Computed values

La$_{2}$Al$_{3}$LuO$_{9}$ (#156) by SevenNet-0 (machine-learned potential) → formation energy -2.8 eV per atom
Lu2Cu2SrPbSe6 (Amm2) by DFT-r2SCAN → formation energy -1.5 eV per atom
Ca4ZnSe5 (R-3m) by DFT-r2SCAN → formation energy -1.9 eV per atom
Hg$_{2}$Cd$_{2}$S$_{3}$Te (#99) by r²SCAN-L (remark: doubtful: it includes the strain energy of another functional's geometry) → formation energy -0.3 eV per atom
Sc$_{4}$CSeS$_{2}$ (#74), Imma configuration, 46% heteroatomic pairs by BLYP (remark: doubtful: it includes the strain energy of another functional's geometry) → formation energy -1.7 eV per atom
Ru$_{3}$Si (#225) by DFT-r2SCAN → formation energy 0.0 eV per atom
Be$_{2}$CuScTe$_{4}$ (#40) by SevenNet-0+D3(BJ) (machine-learned potential) → formation energy -0.4 eV per atom
CdGa2SiO6 (P-6m2) by MACE-MPA-0 (machine-learned potential) (remark: doubtful: it includes the strain energy of another functional's geometry) → formation energy -1.6 eV per atom
ZrV$_{2}$S$_{4}$ (#8) by DFT-r2SCAN → formation energy -1.5 eV per atom
Sr$_{3}$Mg$_{2}$Cu$_{2}$As$_{4}$ (#164) by PET-OMat-S+D3(BJ) (machine-learned potential) → formation energy -0.9 eV per atom
Ru3Rh4Co (Amm2) by DFT-PBEsol → formation energy 0.1 eV per atom
CaYLi$_{2}$Ga$_{2}$ (#164) by DFT-PBEsol → formation energy -0.3 eV per atom
YbPt$_{3}$B$_{2}$ (#191) by DFT-PBEsol (remark: doubtful: two programs disagree under PBEsol) → formation energy -0.6 eV per atom
AsS (#186) by mBEEF (remark: doubtful: it includes the strain energy of another functional's geometry) → formation energy 0.5 eV per atom [measured: AsS (realgar (α), P21/c): formation enthalpy -0.189 eV/atom (298 K)]
CaGa$_{2}$Te$_{4}$ (#111) by DFT-PBEsol → formation energy -0.5 eV per atom
Cd3Zn4S3Te4 (R3m) by BEEF-vdW (remark: doubtful: it includes the strain energy of another functional's geometry) → formation energy -0.5 eV per atom